Calculated properties

Q: What does harmonic transition-state theory on rev-vdW-DF2 give for the reaction Ir(acac)(CO)2* → Ir(CO)2* + acac* on Ir(211) precovered with 7.7 CO per nm² (1.82 nm² cell, acac: acetylacetonate) (remark: this method missed its lab check on clean surfaces' barriers; an adsorbed state may be short-lived; it may split as it lands; may be too fast, as any rise to the separated fragments isn't counted)?
A: The log10 of the forward rate constant in s⁻¹ (200 °C) is 11.1, the log10 of the forward rate constant in s⁻¹ (300 °C) is 11.6 and the log10 of the forward rate constant in s⁻¹ (400 °C) is 11.9.

Q: What does harmonic transition-state theory on optB88-vdW//rev-vdW-DF2 give for the reaction MoO2(acac)2* + H* → MoO2(acac)* + Hacac* on Mo(111) (Hacac: acetylacetone (enol), acac: acetylacetonate) (remark: the same calculation in rev-vdW-DF2 missed its lab check on barriers; probably too high; only an estimate, as no saddle converged)?
A: The log10 of the forward rate constant in s⁻¹ (200 °C, per site at unit coverages) is 3.7, the log10 of the forward rate constant in s⁻¹ (300 °C, per site at unit coverages) is 5.7, the log10 of the forward rate constant in s⁻¹ (400 °C, per site at unit coverages) is 7.2 and the log10 of the backward rate constant in s⁻¹ (300 °C, per site at unit coverages) is 6.8.

Task: estimate the harmonic transition-state theory on optB88-vdW//rev-vdW-DF2 result for the reaction Co(EtCp)* + H* → Co* + EtCpH* on Co/Si-terminated CoSi2(110) (EtCpH: 1-ethylcyclopentadiene) (remark: the same calculation in rev-vdW-DF2 missed its lab check on barriers).
Answer: log10 of the forward rate constant in s⁻¹ (200 °C, per site at unit coverages) 3.4, log10 of the forward rate constant in s⁻¹ (300 °C, per site at unit coverages) 5.1, log10 of the forward rate constant in s⁻¹ (400 °C, per site at unit coverages) 6.3 and log10 of the backward rate constant in s⁻¹ (300 °C, per site at unit coverages) 3.0

Task: estimate the harmonic transition-state theory on rev-vdW-DF2 result for the surface reaction Ru(CO)4(ads) + O(ads) → Ru(CO)3(ads) + CO2(ads) on Ru(0001) bearing 10.1 preadsorbed O per nm² (1.59 nm² cell) (remark: this method missed its lab check on clean surfaces' barriers; a ligand is bound by another atom than usual; the barrier may be too high, as the path starts above the reactants' lowest state; the barrier may be too low, as DFT didn't follow the whole path; DFT didn't follow the whole path; may be too fast, as any rise to the separated fragments isn't counted).
Answer: log10 of the forward rate constant in s⁻¹ (200 °C, per site at unit coverages) -9.5, log10 of the forward rate constant in s⁻¹ (300 °C, per site at unit coverages) -5.4 and log10 of the forward rate constant in s⁻¹ (400 °C, per site at unit coverages) -2.5

Q: What does harmonic transition-state theory on rev-vdW-DF2 give for the reaction AlH3(N(CH3)3)* → AlH2(N(CH3)3)* + H* on Al/Ni-terminated NiAl(110) precovered with 1.2 iPr-amd per nm² (1.64 nm² cell, iPr-amd: N,N'-diisopropylacetamidinate) (remark: this method missed its lab check on clean surfaces' barriers; may be too fast, as any rise to the separated fragments isn't counted)?
A: The log10 of the forward rate constant in s⁻¹ (200 °C) is 11.7, the log10 of the forward rate constant in s⁻¹ (300 °C) is 11.9, the log10 of the forward rate constant in s⁻¹ (400 °C) is 12.1 and the log10 of the reaction probability per collision from the gas (300 °C, if the layer doesn't block it) is 0.0.

Q: What does harmonic transition-state theory on optB88-vdW//rev-vdW-DF2 give for the splitting of Al(CH3)2Cl* into Al(CH3)Cl* and CH3* on the Ni2Al3(10-11) surface with aluminum as the outermost layer (remark: the same calculation in rev-vdW-DF2 missed its lab check on barriers)?
A: The log10 of the forward rate constant in s⁻¹ (200 °C) is 10.5, the log10 of the forward rate constant in s⁻¹ (300 °C) is 10.9, the log10 of the forward rate constant in s⁻¹ (400 °C) is 11.2, the log10 of the backward rate constant in s⁻¹ (300 °C, per site at unit coverages) is 7.6 and the log10 of the reaction probability per collision from the gas (300 °C) is 0.0.

Q: What does harmonic transition-state theory on rev-vdW-DF2 give for the reaction AlH(EtCp)* → AlH* + (EtCp)* on Al/Ru-terminated RuAl(110) (remark: this method missed its lab check on barriers; an adsorbate's ring lies on the surface, and has nearly left its metal)?
A: The log10 of the forward rate constant in s⁻¹ (200 °C) is 8.1, the log10 of the forward rate constant in s⁻¹ (300 °C) is 9.2 and the log10 of the forward rate constant in s⁻¹ (400 °C) is 10.0.

Q: What does harmonic transition-state theory on RPBE//rev-vdW-DF2 give for the reaction cyclo[CH2CH2CH2CH2CH2CH2CHCH]* → cyclo[CH2CH2CH2CHCH2CH2CHCH]* + H* on Rh(100)?
A: The log10 of the forward rate constant in s⁻¹ (200 °C) is 0.2, the log10 of the forward rate constant in s⁻¹ (300 °C) is 2.3, the log10 of the forward rate constant in s⁻¹ (400 °C) is 3.8, the log10 of the backward rate constant in s⁻¹ (300 °C, per site at unit coverages) is 8.0 and the log10 of the reaction probability per collision from the gas (300 °C) is -12.2.

Task: estimate the harmonic transition-state theory on optB88-vdW//rev-vdW-DF2 result for the reaction Ni(tmeda)Cl2* → NiCl2* + tmeda* on Ni/Si-terminated NiSi(111) precovered with 2.6 Si per nm² (1.54 nm² cell, tmeda: tetramethylethylenediamine) (remark: the same calculation in rev-vdW-DF2 missed its lab check on clean surfaces' barriers; an adsorbed state may be short-lived; the saddle has no imaginary mode on a rigid slab; the surface itself rearranges; DFT didn't follow the whole path; may be too fast, as any rise to the separated fragments isn't counted; further bonds break past the saddle).
Answer: log10 of the forward rate constant in s⁻¹ (200 °C) 6.5, log10 of the forward rate constant in s⁻¹ (300 °C) 7.6 and log10 of the forward rate constant in s⁻¹ (400 °C) 8.4

Q: What does harmonic transition-state theory on rev-vdW-DF2 give for the reaction Al(hfac)* → Al* + hfac* on Al/Cu-terminated η2-CuAl(001) (axes b < c < a) (hfac: hexafluoroacetylacetonate) (remark: this method missed its lab check on barriers; the barrier may be too low, as DFT didn't follow the whole path)?
A: The log10 of the forward rate constant in s⁻¹ (200 °C) is -1.8, the log10 of the forward rate constant in s⁻¹ (300 °C) is 0.8, the log10 of the forward rate constant in s⁻¹ (400 °C) is 2.6 and the log10 of the backward rate constant in s⁻¹ (300 °C, per site at unit coverages) is 4.1.

Q: What does harmonic transition-state theory on r2SCAN+rVV10//rev-vdW-DF2 give for CH3(ads) → CH2(ads) + H(ads) on Ti5Si3(0001) with mixed Si/Ti termination (remark: the same calculation in rev-vdW-DF2 missed its lab check on barriers; run without spin, with rev-vdW-DF2's change with spin added; the program warned about an electronic state)?
A: The log10 of the forward rate constant in s⁻¹ (200 °C) is 3.1, the log10 of the forward rate constant in s⁻¹ (300 °C) is 4.9, the log10 of the forward rate constant in s⁻¹ (400 °C) is 6.2 and the log10 of the backward rate constant in s⁻¹ (300 °C, per site at unit coverages) is -2.5.

Task: estimate the harmonic transition-state theory on optB88-vdW//rev-vdW-DF2 result for the decomposition of MoO2Cl2* to MoO2Cl* + Cl* over silicon-terminated tetragonal MoSi2(112) with preadsorbed hydrogen (7.3 atoms/nm²) (1.24 nm² cell) (remark: the same calculation in rev-vdW-DF2 missed its lab check on clean surfaces' barriers; the surface itself rearranges; the layer rearranges into a higher form than its reference, and a lower one may exist; an adsorbed state may be short-lived; it may split as it lands; may be too fast, as any rise to the separated fragments isn't counted).
Answer: log10 of the forward rate constant in s⁻¹ (200 °C) 10.6, log10 of the forward rate constant in s⁻¹ (300 °C) 11.0 and log10 of the forward rate constant in s⁻¹ (400 °C) 11.2

Task: estimate the harmonic transition-state theory on optB88-vdW//rev-vdW-DF2 result for HfBr2(ads) → HfBr(ads) + Br(ads) on HfN(100) with mixed Hf/N termination (remark: the same calculation in rev-vdW-DF2 missed its lab check on barriers).
Answer: log10 of the forward rate constant in s⁻¹ (200 °C) 1.4, log10 of the forward rate constant in s⁻¹ (300 °C) 3.4, log10 of the forward rate constant in s⁻¹ (400 °C) 4.7 and log10 of the backward rate constant in s⁻¹ (300 °C, per site at unit coverages) 9.9